Ga5N2Sb3 (#5)
functional: MACE-MPA-0 (machine-learned potential)
E_f: -0.05 eV per atom

Ag3SbO4 (P-43n)
functional: DFT-LDA
E_f: -0.55 eV per atom

Ga3In3P5As (#156), neutral In vacancy defect (VIn) (next to 4 P), 36-atom supercell, referenced to the pure elements
functional: DFT (PBE)
remark: doubtful
defect formation enthalpy ΔH_f: 3.53 eV

(11-20) AlGa2As3 surface (#156), slab thickness = 10.2 Å
functional: PBE+D3(BJ)
calculated energy gap: 0.83 eV

Al5In2AsP6 (#8)
functional: PET-MAD-S 1.6 (machine-learned potential)
bulk modulus B_0: 73 GPa

FePd3 (#59)
functional: DFT (PBE)
cell parameter a: 4.451 Å
unit cell dimension b: 5.537 Å
lattice parameter c: 4.787 Å
mass density: 10.56 g/cm3
average nearest-neighbor distance: 2.730 Å
separation of the closest pair of atoms: 2.730 Å

Li2NaKTe2 (#51)
functional: MS2
calculated energy gap: 2.57 eV

MnMg6LiO8 (#123), neutral O vacancy defect (VO) (next to 2 Li and 4 Mg), periodic cell with 32 atoms
functional: DFT (PBE)
density of states within about 0.4 eV of the Fermi energy: 0.122 states/eV per atom
DOS spin polarization near E_F: 46.38 %
net spin magnetic moment per cell: 9.172 Bohr magnetons
largest single-site spin moment (m_max): 4.388 Bohr magnetons